First-principles data

## 4H-SiC [P6₃mc, No. 186], point defect Siᵢ, polytype 4H, defect charge -2, local symmetry C1
RPBE at r²SCAN's lattice results
remark: further local modes may be missing
average distance between the defect Si atom and 2 neighboring C atoms: 1.863 Å